First-principles data

Formula; Space group; Functional; Result
monoclinic TlNa3K2I6; C2/m; r2SCAN+rVV10; "electrons per atom (filled shells, K 3p) 6.0; band centre from the valence band top (filled shells, K 3p) -12.98 eV; electrons per atom (filled shells, Tl 6s) 2.0; band centre from the valence band top (filled shells, Tl 6s) -3.87 eV; electrons per atom (filled shells, Tl 6p) 1.0; electrons per atom (filled shells, I 5p) 5.6"
orthorhombic ReMoTi; Cmcm; DFT (r2SCAN); "electrons per atom (filled shells, Ti 3d) 2.8; band centre from the Fermi level (filled shells, Ti 3d) -2.03 eV; electrons per atom (filled shells, Mo 4d) 5.2; band centre from the Fermi level (filled shells, Mo 4d) -2.71 eV; electrons per atom (filled shells, Re 5d) 6.0; band centre from the Fermi level (filled shells, Re 5d) -2.48 eV"
monoclinic Mg4SiTe6; Cc; r2SCAN+rVV10; "mean Bader basin volume (Mg) 7.8 Å³; mean Bader basin volume (Si) 14.4 Å³; mean Bader basin volume (Te) 50.5 Å³"
AgZn3Al4; C2/m; DFT (r2SCAN); resistivity times mean free path along worst axis 9.60 ×10⁻¹⁶ Ω m²